| compound | space group | case | method | result |
|---|---|---|---|---|
| ZrTiGeSi3 | C2 | (100) surface, 8.7 Å film | PBEsol | mean distance to the closest neighbouring atom 2.533 Å; slab thickness between the outermost nuclei 6.753 Å; smallest interatomic separation 2.422 Å |
| zincblende titanium monocarbide | - | (110) slab, 5.0 Å thick layer | PBEsol | mean distance to the closest neighbouring atom 1.974 Å; slab thickness between the outermost nuclei 3.192 Å; smallest interatomic separation 1.966 Å |
| Li2CdSnGe2 | R3m | (11-20) surface, 8.9 Å film | PBEsol | mean distance to the closest neighbouring atom 2.679 Å; slab thickness between the outermost nuclei 7.418 Å; smallest interatomic separation 2.638 Å |
| ordered InAs0.2Sb0.8 | I-4m2 | (100) slab, 7.0 Å thick layer | PBE | mean distance to the closest neighbouring atom 2.815 Å; slab thickness between the outermost nuclei 5.263 Å; smallest interatomic separation 2.678 Å |
| W2MoTe4Se2 | - | 2D sheet | r2SCAN | mean distance to the closest neighbouring atom 2.640 Å; height difference Δz between the highest and lowest atoms 3.623 Å; cell parameter a 3.477 Å; b 18.06 Å; mean nearest-neighbour (NN) distance of tellurium for a coordination number of 3 2.722 Å |
| molybdenum sulfide selenide (MoSeS) | C2/m | 2D sheet, number of layers: 2 | r2SCAN+D3(BJ) | mean distance to the closest neighbouring atom 2.441 Å; height difference Δz between the highest and lowest atoms 9.856 Å; average interlayer spacing 6.437 Å |
| ordered InP0.5As0.5 | R3m | (11-20) slab, 4.3 Å thick layer | PBE | mean distance to the closest neighbouring atom 2.549 Å; slab thickness between the outermost nuclei 2.830 Å; smallest interatomic separation 2.514 Å |
| gold monobromide (AuBr) | P4_2/ncm | 2D sheet, number of layers: 2 | PBE+D3(BJ) | mean distance to the closest neighbouring atom 2.499 Å; height difference Δz between the highest and lowest atoms 10.35 Å; average interlayer spacing 6.298 Å |
| In4Se3S | Cm | sheet, 1 layer | r2SCAN+D3(BJ) | mean distance to the closest neighbouring atom 2.600 Å; height difference Δz between the highest and lowest atoms 5.378 Å; cell parameter a 3.978 Å; b 6.884 Å |
| Ga3P2As | I-4m2 | (100) slab, 7.7 Å thick layer | LDA | mean distance to the closest neighbouring atom 2.331 Å; slab thickness between the outermost nuclei 6.333 Å; smallest interatomic separation 2.302 Å |
| ordered PbS0.2Se0.8 | Immm | (010) slab, 9.3 Å thick layer | PBE | mean distance to the closest neighbouring atom 2.992 Å; slab thickness between the outermost nuclei 6.108 Å; smallest interatomic separation 2.879 Å |
| silicon dioxide (SiO2) | - | (0001)-oriented film, approx. thickness 9 Å, S instead of the outermost O | PBE | mean distance to the closest neighbouring atom 1.667 Å; height difference Δz between the highest and lowest atoms 10.01 Å; distance from a substituted site to the nearest host atom in the film 1.938 Å |
| TaNbW2O8 | Cmmm | (010) slab, 10.4 Å thick layer | LDA | mean distance to the closest neighbouring atom 1.945 Å; slab thickness between the outermost nuclei 10.01 Å; smallest interatomic separation 1.857 Å |
| SiSSe | P3m1 | 2D sheet, 1L | PBE+D3(BJ) | mean distance to the closest neighbouring atom 2.376 Å; height difference Δz between the highest and lowest atoms 2.765 Å; cell parameter a 3.377 Å |
| ordered Sc0.5In0.5N | - | (110)-oriented film, around 9 Å thick, {100} surface in the parent cubic setting, substitutional Al on the outermost Sc sites | PBEsol | mean distance to the closest neighbouring atom 2.159 Å; height difference Δz between the highest and lowest atoms 6.949 Å; distance from a substituted site to the nearest host atom in the film 1.937 Å |
| LiAgTe | F-43m | (110) surface, 6.9 Å film | PBEsol | mean distance to the closest neighbouring atom 2.743 Å; slab thickness between the outermost nuclei 5.007 Å; smallest interatomic separation 2.713 Å |